dangling bond on an N atom bonded to two Al and one Ga, near Si3N4/polar-Al0.25Ga0.75N interfaces, 0.8 Å into the Al0.25Ga0.75N from interface 2, the N face, (000-1), of Al0.25Ga0.75N against Si3N4, total charge 0, reaction: N• + H2 → N-H + H by r²SCAN+rVV10 (remark: one path at one site in one model; not checked against measurements) → reaction energy from separated reactants to separated products -0.11 eV
Ga dangling bond with two As and one O back-bond near the Al2O3/Ga-terminated GaAs(001) interface, 0.8 Å into the GaAs from interface 1, the upper cation-terminated (001) face of GaAs against Al2O3, total charge 0, reaction: Ga• + H2 → Ga-H + H by r²SCAN+rVV10 (remark: one path at one site in one model; not checked against measurements) → reaction energy from separated reactants to separated products 1.45 eV